According to r²SCAN, Na3Mn2ScSe6 (C2/m) has a nearest neighbours (Mn–Se) of 2.63 Å, a nearest neighbours (Sc–Se) of 2.70 Å and a nearest neighbours (Na–Se) of 2.93 Å.
According to r2SCAN+U, CoV3Sb2(PO4)6 (P1) has an electrons per atom (filled shells, Sb 5p) of 1.3, a band centre from the valence band top (filled shells, Sb 5p) of -5.74 eV, an electrons per atom (filled shells, P 3p) of 1.0, a band centre from the valence band top (filled shells, P 3p) of -6.77 eV, an electrons per atom (filled shells, O 2p) of 5.0 and a band centre from the valence band top (filled shells, O 2p) of -4.70 eV.
At the r²SCAN level, CoZn5 (Cmmm) shows an electrons per atom (filled shells, Co 3d) of 8.1, a band centre from the Fermi level (filled shells, Co 3d) of -1.96 eV, an electrons per atom (filled shells, Zn 3d) of 10 and a band centre from the Fermi level (filled shells, Zn 3d) of -7.93 eV.
According to r2SCAN+rVV10, MnInSn2Se4 (P2/m) has a states at the Fermi level per eV per atom of its element (Mn 3d) of 0.086, a states at the Fermi level per eV per atom of its element (In 5s) of 0.56, a states at the Fermi level per eV per atom of its element (In 5p) of 0.070, a states at the Fermi level per eV per atom of its element (Sn 5s) of 0.040, a states at the Fermi level per eV per atom of its element (Sn 5p) of 0.20 and a states at the Fermi level per eV per atom of its element (Se 4p) of 0.15.
According to r2SCAN+rVV10, C7H6N4NiS2 (P21/c) has a magnetic moment of 0.00 μB per atom.
According to r2SCAN with spin–orbit coupling, Cs3Rb3ZnF8 (R-3m) has a valence spin splitting of 0.00 meV, a valence spin splitting coefficient α of 0.00 eV Å, a conduction spin splitting of 0.00 meV and a conduction spin splitting coefficient α of 0.00 eV Å.
According to r²SCAN, Mo4MnSi3 (I4/mcm) has a nearest neighbours (Mn–Mn) of 2.41 Å, a nearest neighbours (Si–Si) of 2.41 Å, a nearest neighbours (Mn–Si) of 2.47 Å and a nearest neighbours (Mo–Si) of 2.54 Å.
According to r2SCAN+rVV10, NpHCl2 (P63/mmc) has an electron effective mass of 8.80 electron masses.
At the r²SCAN level, MgAg6Sb (P4/mmm) shows a resistivity times mean free path along worst axis of 12.7 ×10⁻¹⁶ Ω m².
At the r²SCAN level, InIrO4 (P2/c) shows a mean Bader basin volume (In) of 11.6 Å³, a mean Bader basin volume (Ir) of 11.6 Å³ and a mean Bader basin volume (O) of 11.9 Å³.
At the r2SCAN+rVV10 level, PbSn2Se2S (Fmm2) shows a volume of 26.7 Å³ per atom.
In experiments on BaAg2SnSe4 (I222), the band gap is 1.42 eV (orthorhombic). According to HSE06, BaAg2SnSe4 (I222) has a calculated least direct gap of 1.12 eV, a calculated band gap with spin-orbit coupling of 0.86 eV and a calculated least direct gap with spin-orbit coupling of 1.13 eV.